crystal  space group  system  method  remark  result
HfSnO4  P-4m2  -  DFT (PBE)  doubtful: the cell is unstable against strain in DFT  elastic constant C11 289.2 GPa; elastic constant C12 233.1 GPa; elastic constant C13 63.81 GPa; elastic constant C33 221.5 GPa; elastic constant C44 -179.8 GPa
Cu2F6Sn  P-31m, trigonal  -  SevenNet-0 (machine-learned potential)  doubtful: the cell is unstable against strain in DFT  elastic constant C11 64.50 GPa; elastic constant C12 74.59 GPa; elastic constant C13 64.93 GPa; elastic constant C33 101.1 GPa; elastic constant C44 -17.91 GPa
Ca2GeP4Ti  I-4, tetragonal  -  PET-OMAD-S (machine-learned potential)  -  elastic constant C11 118.7 GPa; elastic constant C12 64.65 GPa; elastic constant C13 33.32 GPa; elastic constant C33 31.72 GPa; elastic constant C44 1.45 GPa
HgSbSe2  R-3m, rhombohedral  using the NaSbSe2 cell parameters  SevenNet-0 (machine-learned potential)  -  elastic constant C11 56.74 GPa; elastic constant C12 32.70 GPa; elastic constant C13 19.39 GPa; elastic constant C33 23.13 GPa; elastic constant C44 -11.09 GPa
KLiNa2O2  I4mm, tetragonal  -  DFT (PBEsol)  doubtful: the cell is unstable against strain in DFT  elastic constant C11 64.73 GPa; elastic constant C12 0.86 GPa; elastic constant C13 25.32 GPa; elastic constant C33 62.04 GPa; elastic constant C44 -6.27 GPa
Ba2P2Pb  P-4m2, tetragonal  -  MACE-MPA-0 (machine-learned potential)  doubtful: the cell is unstable against strain in DFT  elastic constant C11 67.48 GPa; elastic constant C12 31.51 GPa; elastic constant C13 35.28 GPa; elastic constant C33 62.88 GPa; elastic constant C44 -18.91 GPa
Au4PF  P-43m  -  DFT (PBEsol)  doubtful: the cell is unstable against strain in DFT  elastic constant C11 67.05 GPa; elastic constant C12 69.47 GPa; elastic constant C44 -10.83 GPa
AgCuInPd  F-43m, cubic  -  MACE-MPA-0 (machine-learned potential)  -  elastic constant C11 102.8 GPa; elastic constant C12 107.5 GPa; elastic constant C44 54.42 GPa